Simulation summary

AgCdAuGeTe4 in I-4, no. 82, temperature: 300, bands: hse06, doping: 20
functional: Boltzmann transport at a constant relaxation time (r2SCAN's bands fitted to HSE06's, with spin-orbit coupling)
Seebeck coefficient at room temperature and a hole concentration of 10²⁰ cm⁻³ in the constant relaxation time approximation: 80 μV/K
hole conductivity effective mass m*c (p = 10²⁰ cm⁻³, T = 300 K): 0.49 m0
p-type Fermi surface complexity factor Nv*K* at 10²⁰ cm⁻³ and 300 K: 1.4
maximum p-type power factor at room temperature (τ = 10 fs): 3.5 μW/(cm K²)
peak thermoelectric power factor (PF) for holes along the most favourable axis at room temperature with a constant relaxation time of 10 fs: 3.8 μW/(cm K²)
best-to-worst-axis S²σ ratio at room temperature, at the hole concentration that maximizes the best-axis S²σ: 1.2

SrSnSb2 in I-42d, no. 122, temperature: 300, bands: hse06, doping: 20
functional: Boltzmann transport at a constant relaxation time (r2SCAN's bands fitted to HSE06's, with spin-orbit coupling)
Seebeck coefficient at room temperature and a hole concentration of 10²⁰ cm⁻³ in the constant relaxation time approximation: 40 μV/K
hole conductivity effective mass m*c (p = 10²⁰ cm⁻³, T = 300 K): 0.32 m0
p-type Fermi surface complexity factor Nv*K* at 10²⁰ cm⁻³ and 300 K: 0.9
maximum p-type power factor at room temperature (τ = 10 fs): 2.3 μW/(cm K²)
peak thermoelectric power factor (PF) for holes along the most favourable axis at room temperature with a constant relaxation time of 10 fs: 4.6 μW/(cm K²)
best-to-worst-axis S²σ ratio at room temperature, at the hole concentration that maximizes the best-axis S²σ: 3.9

Hf4Te3Se5 in P3m1, temperature: 300, bands: hse06, doping: 20
functional: Boltzmann transport at a constant relaxation time (r2SCAN's bands fitted to HSE06's, with spin-orbit coupling)
Seebeck coefficient at room temperature and a hole concentration of 10²⁰ cm⁻³ in the constant relaxation time approximation: 59 μV/K
hole conductivity effective mass m*c (p = 10²⁰ cm⁻³, T = 300 K): 0.26 m0
p-type Fermi surface complexity factor Nv*K* at 10²⁰ cm⁻³ and 300 K: 2.2
maximum p-type power factor at room temperature (τ = 10 fs): 6.1 μW/(cm K²)
peak thermoelectric power factor (PF) for holes along the most favourable axis at room temperature with a constant relaxation time of 10 fs: 9.1 μW/(cm K²)
best-to-worst-axis S²σ ratio at room temperature, at the hole concentration that maximizes the best-axis S²σ: 138.8

HgCdTe2 in R3m, no. 160, temperature: 300, doping: 20
functional: a constant relaxation time in r2SCAN with spin-orbit coupling
Seebeck coefficient at room temperature and a hole concentration of 10²⁰ cm⁻³ in the constant relaxation time approximation: 98 μV/K

BiCuTeSe in R3m, temperature: 300, bands: hse06, doping: 20
functional: Boltzmann transport at a constant relaxation time (r2SCAN's bands fitted to HSE06's, with spin-orbit coupling)
Seebeck coefficient at room temperature and a hole concentration of 10²⁰ cm⁻³ in the constant relaxation time approximation: 111 μV/K
hole conductivity effective mass m*c (p = 10²⁰ cm⁻³, T = 300 K): 0.49 m0
p-type Fermi surface complexity factor Nv*K* at 10²⁰ cm⁻³ and 300 K: 2.4
maximum p-type power factor at room temperature (τ = 10 fs): 7.2 μW/(cm K²)
peak thermoelectric power factor (PF) for holes along the most favourable axis at room temperature with a constant relaxation time of 10 fs: 9.8 μW/(cm K²)
best-to-worst-axis S²σ ratio at room temperature, at the hole concentration that maximizes the best-axis S²σ: 4.8

Ba3PbO in P6_3/mmc, no. 194, temperature: 300, bands: hse06, doping: 20
functional: Boltzmann transport at a constant relaxation time (r2SCAN's bands fitted to HSE06's, with spin-orbit coupling)
Seebeck coefficient at room temperature and a hole concentration of 10²⁰ cm⁻³ in the constant relaxation time approximation: 57 μV/K
hole conductivity effective mass m*c (p = 10²⁰ cm⁻³, T = 300 K): 0.32 m0
p-type Fermi surface complexity factor Nv*K* at 10²⁰ cm⁻³ and 300 K: 1.4
maximum p-type power factor at room temperature (τ = 10 fs): 4.5 μW/(cm K²)
peak thermoelectric power factor (PF) for holes along the most favourable axis at room temperature with a constant relaxation time of 10 fs: 6.3 μW/(cm K²)
best-to-worst-axis S²σ ratio at room temperature, at the hole concentration that maximizes the best-axis S²σ: 7.3

TiMoTeSeS2 in P-3m1, no. 164, temperature: 300, bands: hse06, doping: 20
functional: Boltzmann transport at a constant relaxation time (r2SCAN's bands fitted to HSE06's, with spin-orbit coupling)
Seebeck coefficient at room temperature and a hole concentration of 10²⁰ cm⁻³ in the constant relaxation time approximation: 97 μV/K
hole conductivity effective mass m*c (p = 10²⁰ cm⁻³, T = 300 K): 1.56 m0
p-type Fermi surface complexity factor Nv*K* at 10²⁰ cm⁻³ and 300 K: 0.4

Ba2Sr4Ge3N4 in Ccce, temperature: 300, bands: hse06, doping: 20
functional: Boltzmann transport at a constant relaxation time (r2SCAN's bands fitted to HSE06's, with spin-orbit coupling)
Seebeck coefficient at room temperature and a hole concentration of 10²⁰ cm⁻³ in the constant relaxation time approximation: 174 μV/K
hole conductivity effective mass m*c (p = 10²⁰ cm⁻³, T = 300 K): 0.86 m0
p-type Fermi surface complexity factor Nv*K* at 10²⁰ cm⁻³ and 300 K: 3.8
maximum p-type power factor at room temperature (τ = 10 fs): 12.8 μW/(cm K²)
peak thermoelectric power factor (PF) for holes along the most favourable axis at room temperature with a constant relaxation time of 10 fs: 19.6 μW/(cm K²)
best-to-worst-axis S²σ ratio at room temperature, at the hole concentration that maximizes the best-axis S²σ: 29.8